Computed values

| Crystal | Case | Theory | Remark | Electronic energy change from the isolated reactants to the product complex [kJ/mol] |
|---|---|---|---|---|
| the aqueous cleavage of the Si-C bond of Si(OSiH3)3-CH3 (a cluster model of a low-k organosilicate) by NH2O⁻ | 3 further explicit waters, etchant at 1 mol/L, associative path | ωB97M-V/SMD//B3LYP-D4 | this method missed its lab check | -164.9 |
| SiON wet-etch step in which HF and H3O⁺ jointly cleave the Si-N bond of the model cluster Si(OSiH3)(NH2)2-NHSiH3 in water | associative reaction path, 1 M etchant as a preformed complex, 3 added explicit waters | ωB97M-V/SMD//B3LYP-D4 | this method missed its lab check | -222.0 |
| HF attack on a Si(OH)3-OSiH3 cluster representing SiO2 with Si–O bond rupture in aqueous medium | associative attack at 1 molar etchant, with 4 more water molecules included explicitly | ωB97M-V/SMD//B3LYP-D4 | this method missed its lab check | -59.7 |
| aqueous cleavage of the Si-N bond of Si(OPO(OH)2)(OH)2-NHSiH3 (a cluster model of nitride in phosphoric acid) by water (helped by H3PO4) | associative attack at 1 molar etchant, with 3 more water molecules included explicitly | ωB97M-V/SMD//B3LYP-D4 | this method missed its lab check | -140.5 |
| Si(OH)3–OSi(OH)F2 + H2O (aqueous Si–O cleavage assisted by H3PO4, SiO2 cluster model) | associative attack at 1 molar etchant, with 3 more water molecules included explicitly | ωB97M-V/SMD//B3LYP-D4 | this method missed its lab check | -51.5 |
| the aqueous oxidation of the Si-Si bond of Si(OH)-Si at a corner of a ten-atom cage cut from silicon and capped with H, as on a (111) face (a cluster model of silicon) by H2O2 | 3 further explicit waters, etchant at 1 mol/L, multistep oxidation | ωB97M-V/SMD//B3LYP-D4 | this method missed its lab check | -544.4 |
| the aqueous cleavage of the Si-N bond of Si(OSiH3)2(OH)-NHSiH3 (a cluster model of silicon oxynitride) by water (helped by H3PO4) | 3 further explicit waters, etchant at 1 mol/L, associative path | ωB97M-V/SMD//B3LYP-D4 | this method missed its lab check | -101.1 |
| breaking of the silicon-silicon bond in Si(SiH3)2(OH)-SiH3 (a molecular model of silicon) by the OH⁻ ion in water | 1 further explicit water, etchant at 1 mol/L, associative path | ωB97M-V/SMD//B3LYP-D4 | this method missed its lab check; with so few waters the separated reactants lie too high, so the etchant seems too reactive | -154.5 |
| Si–Ge bond cleavage in Si(OH)3-GeH3 (a cluster model of SiGe) by F⁻ in aqueous solution | associative attack at 1 molar etchant, with 3 more water molecules included explicitly | ωB97M-V/SMD//B3LYP-D4 | this method missed its lab check | -132.5 |
| aqueous cleavage of the Si-Si bond of SiH2-SiH2 in the ring SiH2(SiH2)3 (a cluster model of amorphous silicon) by HF | associative attack at 1 molar etchant, with 3 more water molecules included explicitly | ωB97M-V/SMD//B3LYP-D4 | this method missed its lab check | -145.0 |
| Si–Si bond hydrolysis by liquid water at the (100)-like SiHF-Si edge site of the H-terminated Si10 cage cluster | associative pathway in pure water, 3 extra explicit H2O | ωB97M-V/SMD//B3LYP-D4 | this method missed its lab check | -103.7 |